Computed values

compound & symmetry & case & method & remark & result \\
\hline
hydroxylated monoclinic HfO2(-111), with 2.3 terminal OH and 2.3 bridging OH per nm² & - & N atom (bonded to 2 C and Si; accepting an H bond from O) of intact adsorbed SiMe2(NMe2)2, coverage 0.76 per nm² & PBEsol ΔSCF on r2SCAN+rVV10 geometries & its lab check passed, but had no case like this & core-level N 1s binding energy (from the vacuum level of the adsorbate-free surface, calibrated to one measured line) 403.93 eV \\
zirconium nitride & Fm$\bar{3}$m, no. 225 & free-standing (100) slab, 0.23 nm thick,, 1-atomic-layer slab, [011] transport direction, 300 K & PBEsol + non-self-consistent spin-orbit coupling on rescaled r2SCAN geometries & not checked against measurements; a slightly lower magnetic state may exist & ballistic conductance per width 4.58 G₀/nm; ballistic conductance per cross-sectional area 1.56 ×10¹⁵ S/m²; ratio to the bulk's ballistic conductance per area 1.37; ratio to the bulk's conductivity (at the same constant relaxation time) 0.774 \\
Ge(001) with an overlayer of HfO$_2$ & - & model's 10 Ge atoms bonded to two Ge and two O in the Ge in a stack & PBEsol on HSE06 geometries & atoms' shifts narrowly missed their lab check; one small model of the interface & mean initial-state Ge 2p binding-energy shift (relative to the mean line inside the Ge) 0.11 eV; lowest initial-state Ge 2p binding-energy shift (relative to the mean line inside the Ge) -0.09 eV; highest initial-state Ge 2p binding-energy shift (relative to the mean line inside the Ge) 0.42 eV \\
CdI2-type hafnium disulfide & - & interstitial Ta, each chemical potential set to the energy per atom of the pure element & r2SCAN+rVV10 with HSE06 band edges & a lower state may be missing; not checked against measurements & formation energy with Fermi level in mid gap -0.61 eV; most stable charge with Fermi level in mid gap 3 e \\
gas-phase dissociation HfF4(SMe2) → HfF4 + Me2S & - & - & B2GP-PLYP-D3(BJ)//ωB97X-D3(BJ) & not checked against measurements & bond dissociation energy at 0 K 0.85 eV \\
β-silicon nitride & P6$_3$/m, no. 176 & interstitial O neighboring Al incorporated on the Si sublattice, charge 0, spin 1/2, about C1 symmetry, nucleus: Si with 4 N at 1.70 to 1.78 Å, 2.43 Å from the atom with the most spin & r2SCAN on HSE06 geometries & - & net spin on the atom (in its Voronoi cell) 0.001 electrons \\
a shorted capacitor of polar (Pca21) Hf0.5Zr0.5O2 (111) between Ni(111) electrodes & - & 6 cation planes thick, ordered alloy, fcc Ni strained to fit the film, abrupt single-domain model, polarization counted from cubic fluorite & PBEsol on r2SCAN+rVV10 geometries & not checked against measurements & out-of-plane electric field in the film (negative if it opposes the polarization) 0.3 MV/cm \\
a-InGaZnO (In:Ga:Zn = 1:1:4) & - & Zn atom (bonded to 5 O; to 4 O without the defect; 3.61 Å from the defect) at interstitial H (charge -1; as a hydroxyl; nearest metals Ga at 2.5 Å, Zn at 2.7 Å, In at 2.8 Å, Ga at 3.4 Å and Zn at 3.6 Å) & HSE06 on r2SCAN geometries & such values missed their lab check; a learned potential made the glass; metals trap two of the electrons, and in HSE06 such forms are almost never as stable as charge +1; includes a lasting rearrangement of the glass & quadrupole coupling C_Q of ⁶⁷Zn 27.7 MHz \\